Simulation summary

AgLiCdSiSeS3 [No. 1] by HSE06 → theoretical energy band gap 2.62 eV
Cd3HgS3Se(0 1 0) surface [No. 8], film thickness 6.3 Å by PBEsol → theoretical energy band gap 1.73 eV
SrZnOTe(11-20) surface [No. 186], film thickness 10.4 Å by HISS → theoretical energy band gap 3.48 eV
La2Au3AgAl4 [No. 115] by GAM → theoretical energy band gap 0.00 eV
HfAu4Ga(1 0 0) surface [No. 65], film thickness 7.3 Å by HSE12s → theoretical energy band gap 0.00 eV
TaNbMo2Co10Al2 [No. 44] by HISS → theoretical energy band gap 0.00 eV
MgSc2Pd4Sn(11-20) surface [No. 166], film thickness 6.8 Å by HSE06 → theoretical energy band gap 0.00 eV
AlB2(11-20) surface [No. 191], film thickness 4.5 Å by r²SCAN+D3(BJ) → theoretical energy band gap 0.00 eV